Simulation summary

Pca2_1 Hf0.5Zr0.5O2 (111) slab in vacuum (6 cation layers), polar axis c, Hf and Zr in alternate planes, with 1 × (OH⁻ added on the positive face and H⁺ added on the negative face), doped with 1 Ge for Hf per 45 Å² cell, dopants in the outermost cation layer at the polarization's negative face; r2SCAN on r2SCAN+rVV10 geometries (remark: not checked against measurements; includes a lasting rearrangement of the host); ΔE_sol(Ge) (rutile GeO2 in, monoclinic HfO2 out): 0.473 eV per Ge